{"formula": "IrPdNi4Ge4Si2", "sg": "I4mm, tetragonal", "xc": "DFT-HSE06", "electronic density of states near the Fermi level (within about 0.4 eV) [states/eV per atom]": 0.334, "VRH shear modulus G [GPa]": 41.78, "Young's modulus E in the Hill approximation [GPa]": 115.3, "highest Gamma-point phonon wavenumber of the calculated cell [cm-1]": 394.1, "Poisson's ratio ν_H in the Hill approximation": 0.379, "polycrystalline longitudinal elastic wave velocity v_l [km s⁻¹]": 4.917}
{"formula": "Zr2V3Ir", "sg": "P6_3/mmc, hexagonal", "xc": "r2SCAN+SOC", "electronic density of states near the Fermi level (within about 0.4 eV) [states/eV per atom]": 0.940}
{"formula": "Ti3WAl2C2", "sg": "P3m1, trigonal", "case": "substitutional Ag impurity at the Ti site (site 2 of 3), substitution level 1/12", "xc": "DFT-PBEsol", "electronic density of states near the Fermi level (within about 0.4 eV) [states/eV per atom]": 0.465}
{"formula": "La3Ir7Pt2", "sg": "C2/m, monoclinic", "xc": "DFT-HSE06", "electronic density of states near the Fermi level (within about 0.4 eV) [states/eV per atom]": 0.574}
{"formula": "Ag5Cu6Al", "sg": "Cm, monoclinic", "xc": "DFT-r2SCAN", "remark": "doubtful", "electronic density of states near the Fermi level (within about 0.4 eV) [states/eV per atom]": 0.262}
{"formula": "Nb3In", "sg": "Pm-3n", "case": "Fe substituting for Nb, 1 in 24", "xc": "r2SCAN+rVV10", "electronic density of states near the Fermi level (within about 0.4 eV) [states/eV per atom]": 1.094, "spin polarization around the Fermi energy [%]": -4.97, "largest local magnetic moment (spin contribution) [Bohr magnetons]": 2.906}
{"formula": "Hf6CoGa2", "sg": "P-62m", "xc": "DFT-r2SCAN", "electronic density of states near the Fermi level (within about 0.4 eV) [states/eV per atom]": 0.932}
{"formula": "terbium hexaboride", "sg": "Pm-3m, cubic", "case": "substitutional La impurity at the Tb site, substitution level 1/4", "xc": "PBEsol+SOC", "electronic density of states near the Fermi level (within about 0.4 eV) [states/eV per atom]": 0.659, "total spin magnetic moment of the cell [Bohr magnetons]": 16.4, "largest local magnetic moment (spin contribution) [Bohr magnetons]": 5.443, "max. abs. orbital moment on a single atom [Bohr magnetons]": 2.088}
{"formula": "Sc8C2BiPb3", "sg": "Amm2, orthorhombic", "xc": "DFT-HSE06", "electronic density of states near the Fermi level (within about 0.4 eV) [states/eV per atom]": 0.420, "mixing energy relative to Sc4CPb2 and Sc4CBi2 in the I4/mmm structure [meV/atom]": -5.046}
{"formula": "NbRuGe", "sg": "P-6m2, hexagonal", "xc": "DFT-PBEsol", "electronic density of states near the Fermi level (within about 0.4 eV) [states/eV per atom]": 0.542}
{"formula": "WMo8", "sg": "I4/mmm, tetragonal", "case": "neutral Mo vacancy (next to 8 Mo), supercell of 27 atoms", "xc": "HSE12s", "remark": "doubtful", "electronic density of states near the Fermi level (within about 0.4 eV) [states/eV per atom]": 0.518}
{"formula": "Co2Ni2Si3Ge5", "sg": "Cm, monoclinic", "xc": "DFT-PBEsol", "electronic density of states near the Fermi level (within about 0.4 eV) [states/eV per atom]": 0.292}